bulk monoclinic (P21/c) HfO2 (clamped to the polar phase's lattice in its (001) plane, twofold axis a along the polar phase's long axis) was studied in r2SCAN+rVV10 (remark: not checked against measurements), where its edge a of its 12-atom cell equals 5.221 Å, its edge b of its 12-atom cell equals 5.012 Å and its edge c of its 12-atom cell equals 5.230 Å.
NH3 adsorbed on Cl-precovered Mo(110) with 5.3 Cl atoms per nm² (slab area 1.12 × 10⁻¹⁴ cm² per cell) was studied in rev-vdW-DF2 (remark: this method missed its lab check on clean surfaces), where its adsorption energy (negative values indicate binding) equals -0.93 eV and its ΔΔE_ads vs. clean surface (positive = weaker binding) equals 0.19 eV.
Within r2SCAN meta-GGA, an In atom (bonded to 6 O; to 5 O without the defect; 2.70 Å from the defect) at interstitial H (charge -1; as a hydroxyl; nearest metals In at 2.5 Å, In at 2.7 Å, Zn at 2.7 Å, In at 2.7 Å and In at 2.9 Å) in low-density non-crystalline InGaZnO4 (mass density 5.53 g/cm³) (remark: such values missed their lab check, which had only other elements; a learned potential made the glass; metals trap two of the electrons, and in HSE06 such forms are almost never as stable as charge +1; includes a lasting rearrangement of the glass) is found to have an indium-115 quadrupolar coupling C_Q of -200 MHz and an EFG asymmetry parameter η of 0.84.
The V_C–H complex in Ta2AlC (tantalum aluminum carbide) [#194] (nearest neighbors of H: 6 Ta) was studied in r2SCAN meta-GGA, where its Bader charge on H equals -0.67 e and its V_Bader(H) equals 4.7 Å3.
Within PBEsol on r2SCAN+rVV10 geometries, a Pca2_1 Hf0.5Zr0.5O2 (010) slab in vacuum (6 cation layers) (polar axis c, Hf and Zr in alternate planes, in-plane lattice relaxed, with areas as cut, bare) (remark: not checked against measurements) is found to have a surface energy per unit area (mean of both faces) of 1.79 J m⁻², an excess energy over the monoclinic bulk crystal (space group P21/c) of 549.8 meV per cation, a ΔE_bulk of the parent phase relative to the m-phase (P21/c) of 55.2 meV per cation and a magnitude of the vacuum potential step across the slab of 0.00 eV.
Within r2SCAN-D4//ωB97X-D3(BJ), the gas-phase reaction e + Mo(PF3)3 → PF3⁺ + Mo(PF3)2 + 2e (remark: not checked against measurements; a ground state's spin is unsure) is found to have an E_th (thermochemical, 0 K) of 13.79 eV.
Within PBE0-D3(BJ)//ωB97X-D3(BJ), the gas-phase dissociative electron attachment e⁻ + ZnEt(CF3) → Zn(CF3) + C2H5⁻ (remark: not checked against measurements) is found to have an E_th (thermochemical, 0 K) of 3.14 eV.
the O-site N dopant in amorphous InGaZnO (In/Ga/Zn = 3/1/1) (O site with Zn–O = 1.91 Å and In–O = 2.02, 2.03 Å before defect formation) was studied in HSE06 (relaxed in HSE06) (remark: a learned potential made the glass; not checked against measurements, and a related check on crystals missed; one site in one model), where its effective Hubbard correlation energy U of the defect equals -0.19 eV.
Within harmonic transition-state theory on optB88-vdW//rev-vdW-DF2, C2H2(a) → CHC(a) + H(a) on Ti5Si3(0001)-Si/Ti (remark: the same calculation in rev-vdW-DF2 missed its lab check on barriers; its magnetic state may differ from rev-vdW-DF2's; the program warned about an electronic state; the barrier may be too low, as DFT didn't follow the whole path) is found to have a reactive sticking coefficient at 300 °C (log10) of 0.0.
the gas-phase ion-pair formation e⁻ + MoCp(CO)2(NO) → Mo(CO)2(NO)⁺ + Cp⁻ + e⁻ was studied in PBE0-D3(BJ)//ωB97X-D3(BJ) (remark: not checked against measurements), where its E_th (thermochemical, 0 K) equals 10.00 eV.
gaseous Co(iPrCp)2 was studied in PBE0-D3(BJ) (remark: a ground state's spin is unsure), where its μ equals 0.47 D, its ε_HOMO equals -4.27 eV, its calculated HOMO–LUMO gap equals 3.21 eV, its ZPE correction to the electronic energy equals 883.6 kJ mol⁻¹, its standard molar entropy at 298 K equals 553 J/(mol K) and its harmonic wavenumber of the most intense infrared absorption equals 3045 cm^-1.
The band of the O-H stretch of weakly hydrogen-bonded OH bonded to two Al (one mode per cell) at the reacting site after the step O-H* + HfI4 → O-HfI3* + HI on hydroxylated α-Al2O3(0001), with 15.3 bridging OH per nm² (1.4 nm² cell) was studied in r2SCAN+rVV10 (remark: such values missed their lab check in r2SCAN+rVV10; the product may have lower forms; rough for a hydrogen-bonded group), where its Morse estimate of the anharmonic vibrational wave number equals 3543 cm^-1.
Within r2SCAN+rVV10//rev-vdW-DF2, Co(0001) with adsorbed CF4 (remark: the same calculation in rev-vdW-DF2 missed its lab check on binding energies) is found to have a harmonic free energy of adsorption at 10 Pa and 200 °C of 0.83 eV, a harmonic free energy of adsorption at 10 Pa and 300 °C of 1.04 eV and a harmonic free energy of adsorption at 10 Pa and 400 °C of 1.23 eV.
Within PBE0-D3(BJ), the gas-phase reaction ZnHBr → Zn + HBr (remark: not checked against measurements) is found to have a ΔH_rxn at 298 K of 131.1 kJ mol⁻¹ and a reaction entropy at 298 K and 1 bar of 104 J/(mol K).
The reaction HfCp2Me2 → Hf(C5H5)2Me* + Me* (HfCp2Me2 = bis(cyclopentadienyl)dimethylhafnium) at a full inhibitor layer of trimethoxy(propyl)silane (bound by Si(nPr)(OMe)3 → SiC5H13O2* + CH2O* + ½ H2; 2.0 per nm²) on W(110) (clean surface) (supercell area 1.48 nm², p_gas = 10 Pa) was studied in transition-state theory on r2SCAN+rVV10 (remark: not checked against measurements; a product has no bond to the surface, and might desorb; an unconfirmed saddle; the inhibitors move aside, over an unknown barrier; the product can fall back, so it assumes a further step that takes 1 s; with estimated vibrations), where its log10 of the net rate per site in s⁻¹ at 150 °C, ignoring competing reactions equals -14.0, its log10 of the net rate per site in s⁻¹ at 250 °C, ignoring competing reactions equals -12.7 and its log10 of the net rate per site in s⁻¹ at 350 °C, ignoring competing reactions equals -13.2.
the reaction RhCp(CO)2* → RhCp(CO)* + CO* on Rh(111) precovered with 5.1 O per nm² (slab area 1.57 × 10⁻¹⁴ cm² per cell) was studied in harmonic transition-state theory on rev-vdW-DF2 (remark: this method missed its lab check on clean surfaces' barriers; the saddle has no imaginary mode on a rigid slab; may be too fast, as any rise to the separated fragments isn't counted), where its base-10 logarithm of the forward reaction rate constant in s⁻¹ at 200 °C equals 11.9, its base-10 logarithm of the forward reaction rate constant in s⁻¹ at 300 °C equals 12.0, its base-10 logarithm of the forward reaction rate constant in s⁻¹ at 400 °C equals 12.1 and its decadic logarithm of the reactive sticking coefficient at 300 °C in the absence of blocking by the layer equals 0.0.
Within LC-ωPBE-D3(BJ)/SMD//B3LYP-D4, the aqueous cleavage of the B-O bond of B(OH)2-OSi(OH)3 (a cluster model of borosilicate glass) by H3PO4 (2 further explicit waters, etchant at 1 mol/L, associative path) (remark: this method missed its lab check; the change with temperature is unreliable) is found to have a log10 of the Eyring rate constant per bond (s⁻¹) at 80 °C and 1 M etchant of 3.2 and a log10 of the Eyring rate constant per bond (s⁻¹) at 160 °C and 1 M etchant of 3.0.
Within PBEsol ΔSCF on r2SCAN+rVV10 geometries, a C atom (in C6H16NSi; bonded to 3 H and Si; one of 2 alike) of the adsorbed product of the step O-H* + SiMe3(NEt2) → O-SiMe2(NEt2)* + CH4 on α-cristobalite SiO2(101) with 4.9 single silanols per nm² (coverage 0.61 per nm²) (remark: its lab check passed, but had no case like this; the product may have lower forms) is found to have an E_B(C 1s) (adsorbate-free surface E_vac = 0, calibrated to one experimental line) of 289.96 eV.
wurtzite AlN with 4.17% Mg and 4.17% Ti on the cation sublattice (stress-free, Al44Mg2Ti2N48 SQS supercell, one configuration) was studied in r2SCAN+rVV10, where its effective coordination number of N equals 4.0 and its mean N bond length equals 1.895 angstrom.
Within transition-state theory on PBE0-D3(BJ) with Lindemann falloff, the gas-phase reaction SiI3N(CH3)2 → SiIN(CH3)2 + I2 (remark: the same calculation in ωB97M-V missed its lab check on main-group rates; the saddle lies below the separated products) is found to have a base-10 logarithm of the reaction rate constant in s⁻¹ at 300 °C in N2 at 100 Pa of -10.0.
Within scalar-relativistic r2SCAN, the tellurium–iodine neutral-atom pair in isolation (head-on impact, CM-frame energies, lowest electronic state obtained) (remark: not checked against measurements) is found to have a turning-point distance for a collision energy of 1000 eV of 0.747 angstrom and a turning-point distance for a collision energy of 3000 eV of 0.536 angstrom.
The ligand transfer O* + SOCl2 → O-SOCl* + Cl*, which hands Cl to a top In atom (originally bonded to 5 O) on clean bixbyite In2O3(111) (periodic surface cell, 1.78 nm² in area) was studied in rev-vdW-DF2//r2SCAN+rVV10 (remark: not checked against measurements; the ligand ends on another atom), where its reaction energy relative to the separated reactants equals -2.14 eV and its minimum ΔE_rxn over the sites sampled (separated reactants → product) equals -2.34 eV.
the gas-phase dissociative electron attachment e⁻ + RuCpCl(CO)2 → RuCl(CO)2 + Cp⁻ was studied in B2GP-PLYP-D3(BJ)//ωB97X-D3(BJ) (remark: not checked against measurements), where its E_th (thermochemical, 0 K) equals 1.93 eV.
Within PBEsol ΔSCF on r2SCAN+rVV10 geometries, an O atom (in ClMoO2; bonded to Mo; accepting an H bond from O; one of 2 alike) of the adsorbed product of the step O-H* + MoO2Cl2 → O-MoO2Cl* + HCl on dimerized (100) face of Si0.5Ge0.5, each dimer carrying OH on its silicon atom and H on its germanium atom, with the OH groups zigzagging from side to side along the row (surface concentration Γ = 0.82 nm⁻²) (remark: its lab check passed, but had no case like this; one random arrangement of the alloy; the product may have lower forms; less sure, as electrons probably drifted into a level that the hole pulls down) is found to have an E_B(O 1s) (adsorbate-free surface E_vac = 0, calibrated to one experimental line) of 535.59 eV.
Within HSE06 on r2SCAN+rVV10 geometries, wurtzite Al0.83Sc0.17N with O on 12.5% of the anion sites and compensating vacancies on 4.17% of the cation sites (stress-free, one quasi-random Al38Sc8N42O6 cell) (remark: this method missed its lab check) is found to have a calculated band gap E_g (counting any defect levels) of 4.43 eV.
the reaction SiHCl2* → SiHCl* + Cl* on Si-terminated HfSi(210) (axes b < c < a) was studied in optB88-vdW//rev-vdW-DF2 (remark: not checked against measurements), where its ΔE_rxn (species adsorbed separately) equals -0.32 eV.
the reaction Zr(CH3NCH2)(N(CH3)2)3* → Zr(N(CH3)2)3* + CH3NCH2* on Si-terminated ZrSi2(021) (axes c < a < b) was studied in harmonic transition-state theory on optB88-vdW//rev-vdW-DF2 (remark: the same calculation in rev-vdW-DF2 missed its lab check on barriers), where its base-10 logarithm of the forward reaction rate constant in s⁻¹ at 200 °C equals 0.9, its base-10 logarithm of the forward reaction rate constant in s⁻¹ at 300 °C equals 3.1, its base-10 logarithm of the forward reaction rate constant in s⁻¹ at 400 °C equals 4.7 and its log10 k_b (s⁻¹ per site, unit coverages) at 300 °C equals 3.9.
Within r2SCAN+rVV10//rev-vdW-DF2, the reaction 2 Ru(chd)(CO)3(g) + 3 SiH3N(CH3)2(g) → Ru2Si3(s) + 2 C6H6(g) + 3 CH3NCH2(g) + 6 CO(g) + 8 H2(g) (chd: 1,3-cyclohexadiene) (remark: this method missed its lab check, putting depositions too far uphill) is found to have a reaction energy without zero-point or thermal corrections of 7.02 eV, a Gibbs free energy of reaction at 200 °C and 1 bar partial pressure of each gas of -3.14 eV, a Gibbs free energy of reaction at 300 °C and 1 bar partial pressure of each gas of -4.95 eV and a Gibbs free energy of reaction at 400 °C and 1 bar partial pressure of each gas of -6.76 eV.
Within r2SCAN-D4//PBE0-D3(BJ), the gas-phase reaction Mo(CO)5(SMe2) → Mo(CO)4(SMe2) + CO (remark: this method missed its lab check) is found to have a BDE_298 of 161.5 kJ mol⁻¹.
An O atom (bonded to 1 In and 3 Ga at 1.88 to 2.33 Å) in amorphous In-Ga-O with In:Ga = 1:1 (pristine, quenched model 4) was studied in r2SCAN with semicore states (remark: such values missed their lab check; a learned potential made the glass; the sign means little, as η is near 1), where its C_Q(¹⁷O) equals -3.21 MHz.
the aqueous oxidation of the Si-H bond of SiH(SiH3)2-H (a cluster model of silicon) by H2O2 (3 further explicit waters, etchant at 1 mol/L, multistep oxidation) was studied in ωB97M-V/C-PCM//B3LYP-D4 (remark: this method missed its lab check; the change with temperature is unreliable), where its log10 of the Eyring rate constant per bond (s⁻¹) at 80 °C and 1 M etchant equals -10.5.
The etch step (*Si)GeH2(OH) → *Si(OH) + GeH2(g) (GeH2 leaving) on Si(111), with one H on each top Si atom (1.15 nm² cell) was studied in r2SCAN+rVV10 (remark: the saddle covers only part of the step), where its μ_⊥(TS) − μ_⊥(initial surface) per cell, positive toward the vacuum equals 0.33 e Å, its Hirshfeld partial charge on the reacting silicon in the transition state equals 0.08 e, its Hirshfeld partial charge on the reacting germanium in the transition state equals 0.24 e and its Hirshfeld partial charge on the reacting oxygen in the transition state equals -0.23 e.